DFT results

| compound | symmetry | case | method | remark | mean electron effective mass [m_e] | expt. |
|---|---|---|---|---|---|---|
| hexagonal Zr3Si3N8 | No. 174 | - | optB88-vdW | - | 0.47 | - |
| BiSbTe3 | - | 2D form | GGA-PBE | - | 0.10 | - |
| rhombohedral HfGeSi4N8 | No. 160 | -3% biaxial strain in (10-10), no Poisson relaxation | LDA | - | 0.40 | - |
| zincblende ZnS | - | - | GGA-PBE | doubtful | 0.17 | electron mass 0.34 m_e (zincblende, average mass at zone centre) |